Calculations on a surface Pt atom (bonded to 9 Pt, and to C of the adsorbate; 0.2 Å above the adsorbate-free surface's top heavy atom; one of 6 alike) beside reacted dicobalt hexacarbonyl tert-butylacetylene (split into C12H9Co2O6 (on Pt) and H (on Pt)) on bare Pt(111) (coverage 0.94 per nm²) with r2SCAN on r2SCAN+rVV10 geometries (remark: other products may be lower) yield a Bader charge on Pt in the ground state of 0.00 e, a Pt Bader charge (core-hole state, incl. hole charge) of 0.06 e and a difference between the highest and lowest initial-state Pt 4f7/2 shifts of like atoms of 0.31 eV.